CdZnS2 (space group P-4m2, no. 115), neutral Zn antisite on the Cd site, 32-atom cell, from the pure elements / PBE / energy of formation -0.30 eV
SiO2 (space group I4/mcm, no. 140), neutral O vacancy, 24-atom cell, Si-rich / rev-vdW-DF2 / energy of formation 1.75 eV
AgInTe2 (space group R-3m, no. 166), neutral Te antisite on the In site, 28-atom cell, from the pure elements / r2SCAN / energy of formation 0.92 eV
HfZrN2 (space group P-6m2, no. 187), neutral O in an interstitial position, 36-atom cell, from the pure elements / MACE-MPA-0 (machine-learned potential) / energy of formation -0.89 eV
ZnMgSeTe (space group P3m1, no. 156), neutral Mg antisite on the Zn site, 36-atom cell, from the pure elements / rSCAN (remark: doubtful: it includes the strain energy of another functional's geometry) / energy of formation -1.48 eV
orthorhombic PtSi (space group Pnma), neutral Si vacancy, 32-atom cell, Si-rich / PBE / energy of formation 0.70 eV
alpha-NaAlO2 (space group R-3m), neutral Al vacancy, under +1.2% of biaxial strain in the (0001) plane (on the ordered crystal's own axes), 28-atom cell, from the pure elements / PBEsol (remark: doubtful: it includes the strain energy of another functional's geometry) / energy of formation 11.76 eV
CsVBr3 (space group P63/mmc, no. 194), neutral Cs vacancy, 30-atom cell, from the pure elements / PBE (remark: not the ground state; doubtful: it includes the strain energy of another functional's geometry) / energy of formation 2.51 eV